Crystal	System	Theory	Remark	Isotropic component of the ¹⁷O hyperfine tensor [MHz]	¹⁷O hyperfine tensor eigenvalue closest to zero [MHz]	¹⁷O hyperfine principal value (intermediate in magnitude) [MHz]	Largest-magnitude principal component of the oxygen-17 hyperfine interaction [MHz]
amorphous oxide with a metal composition of In:Ga:Zn = 3:2:1	O atom (neighbours Ga at 1.82 Å (which has 3 O), In at 2.15 Å (5 O), In at 2.20 Å (6 O); 3.65 Å from the defect) at an O vacancy holding one H (charge 0; as H on metal; the missing O was bonded to 1 In, 1 Ga and 2 Zn; nearest metals Zn at 1.9 Å, Ga at 1.9 Å, Zn at 2.4 Å, In at 2.4 Å and Ga at 2.6 Å)	HSE06 on r2SCAN geometries	not checked against measurements; a learned potential made the glass; this form is never the stable one in HSE06	-26.0	-13.5	-13.8	-50.8
amorphous oxide with a metal composition of In:Ga:Zn = 2:3:1	O atom (neighbours Ga at 1.89 Å (which has 3 O), Zn at 1.99 Å (4 O), Zn at 2.01 Å (4 O), Zn at 2.20 Å (5 O); 3.11 Å from the defect) at an O vacancy (charge +1; the missing O was bonded to 1 In and 2 Ga; nearest metals In at 1.4 Å, Ga at 2.0 Å, Ga at 2.4 Å, In at 3.3 Å and Zn at 3.5 Å)	r²SCAN	not checked against measurements; a learned potential made the glass; this form is never the stable one in HSE06	-39.0	-27.7	-28.0	-61.2
amorphous oxide with a metal composition of In:Ga:Zn = 1:1:4	O atom (neighbours Ga at 1.91 Å (which has 4 O), Zn at 2.03 Å (4 O), Zn at 2.10 Å (4 O), Zn at 2.11 Å (4 O); 4.36 Å from the defect) at an O vacancy holding one H (charge 0; as H on metal; the missing O was bonded to 1 In and 2 Zn; nearest metals Zn at 1.6 Å, In at 2.1 Å, In at 2.5 Å, Ga at 3.0 Å and Zn at 3.0 Å)	LAK on r2SCAN geometries	not checked against measurements; a learned potential made the glass; this form is never the stable one in HSE06	-45.5	-37.8	-38.2	-60.5
amorphous In-Ga oxide (In:Ga = 1:1)	O atom (neighbours Ga at 1.85 Å (which has 4 O), Ga at 1.89 Å (4 O), In at 2.15 Å (3 O); 3.87 Å from the defect) at an O vacancy holding one H (charge 0; as H on metal; the missing O was bonded to 3 In and 1 Ga; nearest metals Ga at 2.1 Å, In at 2.5 Å, In at 2.7 Å, In at 3.2 Å and In at 3.2 Å)	HSE06 on r2SCAN geometries	not checked against measurements; a learned potential made the glass; this form is never the stable one in HSE06	-51.9	-41.7	-42.2	-71.8